Task: estimate the r2SCAN result for barium tellurite [Pnma, #62].
Answer: avg. Bader vol. (Ba) 24.4 Å^3, avg. Bader vol. (Te) 20.9 Å^3 and avg. Bader vol. (O) 16.4 Å^3

Task: estimate the r2SCAN result for SrMgIn2 [Pnma, #62].
Answer: avg. Bader vol. (Sr) 21.4 Å^3, avg. Bader vol. (Mg) 11.2 Å^3 and avg. Bader vol. (In) 39.5 Å^3

Q: What does r2SCAN+rVV10 give for BaCuBi3 [Pmn21, #31]?
A: The avg. Bader vol. (Ba) is 27.8 Å^3, the avg. Bader vol. (Cu) is 17.7 Å^3 and the avg. Bader vol. (Bi) is 35.3 Å^3.

Q: What does r2SCAN+rVV10 give for C18H18Br2O10 [P-1, #2]?
A: The avg. Bader vol. (C) is 8.4 Å^3, the avg. Bader vol. (H) is 4.7 Å^3, the avg. Bader vol. (O) is 15.8 Å^3 and the avg. Bader vol. (Br) is 35.5 Å^3.

Q: What does r2SCAN give for La6IrIn3 [Pnnm, #58]?
A: The avg. Bader vol. (La) is 26.8 Å^3, the avg. Bader vol. (Ir) is 32.2 Å^3 and the avg. Bader vol. (In) is 40.8 Å^3.

Task: estimate the r2SCAN+rVV10 result for C10H10ClN3O2S [P-1, #2].
Answer: avg. Bader vol. (C) 9.2 Å^3, avg. Bader vol. (H) 5.9 Å^3, avg. Bader vol. (O) 16.5 Å^3, avg. Bader vol. (N) 11.4 Å^3, avg. Bader vol. (S) 24.9 Å^3 and avg. Bader vol. (Cl) 31.0 Å^3

Task: estimate the r2SCAN+rVV10 result for Rb2NaSbCl6 [P21/c].
Answer: avg. Bader vol. (Rb) 28.5 Å^3, avg. Bader vol. (Na) 8.9 Å^3, avg. Bader vol. (Sb) 18.1 Å^3 and avg. Bader vol. (Cl) 34.4 Å^3

Task: estimate the r2SCAN result for Sc3Au2Ga3 [Cmcm, #63].
Answer: avg. Bader vol. (Sc) 12.0 Å^3, avg. Bader vol. (Au) 26.9 Å^3 and avg. Bader vol. (Ga) 20.2 Å^3

Task: estimate the r2SCAN result for YFe5 [F-43m].
Answer: avg. Bader vol. (Y) 13.7 Å^3 and avg. Bader vol. (Fe) 14.6 Å^3

Q: What does r2SCAN give for Y2Cu3Ga6 [P-62m]?
A: The avg. Bader vol. (Y) is 16.2 Å^3, the avg. Bader vol. (Cu) is 17.3 Å^3 and the avg. Bader vol. (Ga) is 18.1 Å^3.

Task: estimate the r2SCAN result for MgH2F6 [C2/c, #15].
Answer: avg. Bader vol. (Mg) 4.6 Å^3, avg. Bader vol. (H) 0.8 Å^3 and avg. Bader vol. (F) 14.6 Å^3

Q: What does r2SCAN give for Hf6RuGa2 [P-62m]?
A: The avg. Bader vol. (Hf) is 17.6 Å^3, the avg. Bader vol. (Ru) is 24.3 Å^3 and the avg. Bader vol. (Ga) is 23.2 Å^3.